Computed values

With r²SCAN+rVV10, we obtain for a surface Si atom (bonded to 3 Si, and to C of the adsorbate; 0.4 Å below the adsorbate-free surface's top heavy atom) beside intact adsorbed Co(CO)3(NO) on Si(100)-p(2×2) (clean, buckled dimers) (coverage = 0.85/nm2) a minimum bond distance r$_{min}$(Si–Si) of 2.33 Å, a d$_{max}$(Si–Si) of 2.38 Å and a Si–C bond length to the adsorbate of 1.99 Å.